crystal  space group  system  theory  remark  result
rock-salt CaO  No. 225  -  GLLB-SC  -  hole effective mass (harmonic mean over directions) 1.117 m0
CdHg3Zn3Te7  R3m  -  r²SCAN  -  hole effective mass (harmonic mean over directions) 0.106 m0
CsRbCdFeH<sub>6</sub>  No. 156  -  r²SCAN  doubtful  hole effective mass (harmonic mean over directions) 7.719 m0
YGaI<sub>2</sub>Cl<sub>2</sub>  No. 2  -2% biaxial strain in the (001) plane  r²SCAN  -  hole effective mass (harmonic mean over directions) 0.734 m0
Li3AcAs2  P-3m1  -  PBEsol  -  hole effective mass (harmonic mean over directions) 0.348 m0; Hill-averaged shear modulus G<sub>H</sub> 38.62 GPa; isotropic Young's modulus in the Voigt–Reuss–Hill (VRH) scheme 92.58 GPa; elastic tensor component C<sub>11</sub> 108.7 GPa; elastic tensor component C<sub>12</sub> 18.05 GPa
Zn<sub>3</sub>STe<sub>2</sub>  No. 156  +0.5% uniaxial strain along [1-100]  AK13  -  hole effective mass (harmonic mean over directions) 0.439 m0
CsClF  No. 139  -  r²SCAN  doubtful  hole effective mass (harmonic mean over directions) 4.807 m0
COSe  No. 160  at 2 GPa  r2SCAN+D3(BJ)  -  hole effective mass (harmonic mean over directions) 1.776 m0
RbLaSe2  R-3m  on the lattice of RbLaS2  PBEsol  -  hole effective mass (harmonic mean over directions) 0.545 m0; Hill-averaged shear modulus G<sub>H</sub> 24.58 GPa; isotropic Young's modulus in the Voigt–Reuss–Hill (VRH) scheme 64.26 GPa; elastic tensor component C<sub>11</sub> 91.29 GPa; elastic tensor component C<sub>12</sub> 33.98 GPa
NaLi<sub>2</sub>Rh<sub>3</sub>S<sub>6</sub>  No. 148  -  vdW-DF-cx  -  hole effective mass (harmonic mean over directions) 1.323 m0
C4H14Br2CoN2O6  P21/c  -  PBEsol  doubtful  hole effective mass (harmonic mean over directions) 5.474 m0
Sr<sub>4</sub>SeTe<sub>3</sub>  No. 65  -  PBEsol  -  hole effective mass (harmonic mean over directions) 0.365 m0
BaSc<sub>2</sub>Te<sub>4</sub>O<sub>12</sub>  No. 2  -  PBEsol  -  hole effective mass (harmonic mean over directions) 1.592 m0
rhombohedral lanthanum chromite  -  under biaxial strain of +1.5% in the (10-10) plane  mBJ  doubtful  hole effective mass (harmonic mean over directions) 4.619 m0
Ne  No. 229  -  LDA  doubtful  hole effective mass (harmonic mean over directions) 3.638 m0
BaCaMnO<sub>4</sub>  No. 107  +1% uniaxial strain along [001]  HSE06  doubtful  hole effective mass (harmonic mean over directions) 1.109 m0
MgPb4SSe4  I4/m  at 3 GPa  BEEF-vdW  -  hole effective mass (harmonic mean over directions) 0.221 m0
MgZnC  No. 215  -  LDA  -  hole effective mass (harmonic mean over directions) 0.506 m0; median ħω of optical transitions 4.288 eV
C<sub>4</sub>H<sub>11</sub>NO<sub>2</sub>S  No. 31  -  TASK  -  hole effective mass (harmonic mean over directions) 1.712 m0
Ca<sub>3</sub>Mg<sub>2</sub>Cu<sub>2</sub>As<sub>4</sub>  No. 164  -  PBEsol  doubtful: the gap is so narrow that the bands may be inverted  hole effective mass (harmonic mean over directions) 0.122 m0
CdZn<sub>3</sub>O<sub>4</sub>  No. 8  on the lattice of MgZn3O4  r²SCAN  -  hole effective mass (harmonic mean over directions) 0.493 m0
BaIn2O4  P21/m  -0.8% biaxial strain in the (100) plane  PBEsol  -  hole effective mass (harmonic mean over directions) 1.329 m0; ΔE vs. the undeformed cell 1.475 meV per atom; mean in-plane stress σ<sub>∥</sub> (positive = tensile) -1.662 GPa
SrMoS4  I41/amd  +4.5% biaxial strain in the (001) plane  TASK  -  hole effective mass (harmonic mean over directions) 2.218 m0
KAlTe<sub>2</sub>  No. 84  -3% biaxial strain in the (001) plane  SOGGA  -  hole effective mass (harmonic mean over directions) 0.807 m0; ΔE vs. the undeformed cell 4.021 meV per atom; mean in-plane stress σ<sub>∥</sub> (positive = tensile) -0.500 GPa